Computed values

Crystal; Functional; Remark; Singlet transition-state energy without ZPE relative to the free reactants [kJ/mol]
In(C2H5)2(CH3) + Zn(C2H5)2 → In(C2H5)3 + Zn(C2H5)(CH3) (gas-phase ligand exchange); r2SCAN-D4 on a saddle from the learned potential OrbMol-v2; "not checked against measurements; DFT didn't confirm this saddle"; -36.5